[HSE] InSb2O4Br in P4/mmm, neutral In vacancy, 32-atom cell, from the pure elements (remark: doubtful: it includes the strain energy of another functional's geometry): formation enthalpy = 6.65 eV
[MACE-MPA-0 (machine-learned potential)] orthorhombic Pb₆Se₅Te in Pmmm, neutral v_Pb center (site 4 of 4), 24-atom cell, from the pure elements: formation enthalpy = 1.85 eV
[MACE-MPA-0+D3(BJ) (machine-learned potential)] triclinic Cd₅Zn₂STe₆ in P1, neutral Sᵢ center, 28-atom cell, from the pure elements: formation enthalpy = 0.76 eV
[optB86b-vdW] triclinic Pb₅CdSe₃Te₃ in P1, neutral v_Pb center (next to 1 Se and 5 Te), 24-atom cell, from the pure elements (remark: doubtful: it includes the strain energy of another functional's geometry): formation enthalpy = 2.00 eV
[GGA-PBEsol] Mg3Cd4S4Se3 in P1, neutral Se vacancy (next to 3 Cd and 1 Mg), 28-atom cell, from the pure elements: formation enthalpy = 2.84 eV
[PET-OMat-S (machine-learned potential)] Sb4SSeTe4, neutral Sb vacancy (site 2 of 4) in a sheet, 20-atom cell, from the pure elements: formation enthalpy = 1.63 eV
[GGA-PBEsol] Ti3HfCN3 in Amm2, neutral N vacancy (next to 1 Hf and 5 Ti), 32-atom cell, from the pure elements: formation enthalpy = 2.93 eV
[GGA-PBEsol] trigonal Rh₂Cu in P3̄m1, neutral v_Cu center, 27-atom cell, Rh-rich: formation enthalpy = 1.87 eV
[r²SCAN] orthorhombic Y₄Pd₃Ge in Pmm2, neutral v_Pd center (site 2 of 3), 32-atom cell, from the pure elements: formation enthalpy = 2.12 eV
[AM05] hexagonal Li₆AsSb in P6̄m2, neutral v_Li center (next to 3 Sb), 24-atom cell, from the pure elements (remark: doubtful: it includes the strain energy of another functional's geometry): formation enthalpy = 1.39 eV
[HSE] BaSrPd2Zn2 in P-3m1, neutral Sr-on-Ba antisite, 24-atom cell, from the pure elements (remark: doubtful: it includes the strain energy of another functional's geometry): formation enthalpy = -0.05 eV
[vdW-DF3-opt1] tetragonal MgScPd₆ in P4/mmm, neutral Sc_Mg center, 32-atom cell, from the pure elements (remark: doubtful: it includes the strain energy of another functional's geometry): formation enthalpy = -1.69 eV
[rev-vdW-DF2] trigonal In₄Se₃S in P3m1, neutral v_In center (site 4 of 4), 32-atom cell, from the pure elements: formation enthalpy = 2.63 eV
[HSE] trigonal VNbCSn in P3̄m1, neutral Hᵢ center, 32-atom cell, from the pure elements (remark: doubtful: it includes the strain energy of another functional's geometry): formation enthalpy = 0.82 eV
[r²SCAN] monoclinic Au₇Ag₂In₂ in C2/m, neutral v_Au center (11-fold site), 33-atom cell, from the pure elements: formation enthalpy = 0.51 eV
[HSE] orthorhombic HfCoAs in Pnma, neutral Hᵢ center, 24-atom cell, from the pure elements (remark: doubtful: it includes the strain energy of another functional's geometry): formation enthalpy = 0.62 eV
[r²SCAN] monoclinic Ga₃Al₃N₅P in Pm, neutral v_N center (site 5 of 5), 24-atom cell, from the pure elements: formation enthalpy = 4.33 eV
[r²SCAN+D3(BJ)] monoclinic Hf₂Se₃Te in P2/m, neutral v_Se center (site 3 of 3), 24-atom cell, from the pure elements: formation enthalpy = 4.31 eV
[HSE] hexagonal Ni₂SnSb in P6̄m2, neutral v_Sb center, 32-atom cell, from the pure elements (remark: doubtful: it includes the strain energy of another functional's geometry): formation enthalpy = 2.92 eV
[MS0] TiVO3 in R32, neutral Ti-on-V antisite, 40-atom cell, from the pure elements (remark: not the ground state; doubtful: it includes the strain energy of another functional's geometry): formation enthalpy = -0.81 eV
[GGA-PBEsol] monoclinic LaAlTa₂O₈ in Cm, neutral Al_Ta center (site 2 of 2), 24-atom cell, from the pure elements (remark: doubtful): formation enthalpy = 4.96 eV
[PET-MAD-S 1.6 (machine-learned potential)] Ca3Sc2HfAs6 in C2/m, neutral Sc vacancy, 36-atom cell, from the pure elements: formation enthalpy = 5.01 eV
[vdW-DF3-opt2] cubic Sr₂HgGe in Fm3̄m, neutral Arᵢ center, 32-atom cell, from the pure elements (remark: doubtful: it includes the strain energy of another functional's geometry): formation enthalpy = 3.50 eV
[r²SCAN+D3(BJ)-ATM] tetragonal CdZnO₂ in I4̄2d, neutral v_Zn center, 32-atom cell, from the pure elements: formation enthalpy = 6.49 eV
[r²SCAN+D3(BJ)-ATM] trigonal LaAgCdP₂ in P3m1, neutral v_P center (next to 3 Ag, 1 Cd and 3 La), 45-atom cell, from the pure elements: formation enthalpy = 2.94 eV
[TM] trigonal TiSn₄S₂Se₈ in P3m1, neutral Se_S center (site 1 of 2), 60-atom cell, from the pure elements (remark: doubtful: it includes the strain energy of another functional's geometry): formation enthalpy = 0.11 eV
[r²SCAN] ZrTi3Fe4 in P4/mmm, neutral Fe vacancy, 32-atom cell, from the pure elements: formation enthalpy = 1.15 eV
[r²SCAN+rVV10] trigonal Zr₂Ta₃WC₆ in P3̄m1, neutral Oᵢ center, 36-atom cell, from the pure elements (remark: doubtful: it includes the strain energy of another functional's geometry): formation enthalpy = 0.92 eV
[TM] tetragonal VNbW₂O₁₀ in P4mm, neutral Va_O center (next to 1 Nb), 28-atom cell, from the pure elements (remark: doubtful: it includes the strain energy of another functional's geometry): formation enthalpy = 6.11 eV
[BLYP] trigonal Ba₃Hf₂MnO₉ in P3̄m1, neutral Hᵢ center, 30-atom cell, from the pure elements (remark: doubtful: it includes the strain energy of another functional's geometry): formation enthalpy = 1.25 eV
[r²SCAN] monoclinic In₂Ga₅As₆Sb in Cm, neutral v_As center (site 4 of 6), 42-atom cell, from the pure elements (remark: doubtful: it includes the strain energy of another functional's geometry): formation enthalpy = 3.38 eV
[r²SCAN+SOC] orthorhombic TlCuHfSe₃ in Cmcm, neutral Hfᵢ center, 36-atom cell, from the pure elements (remark: doubtful: it includes the strain energy of another functional's geometry): formation enthalpy = 1.58 eV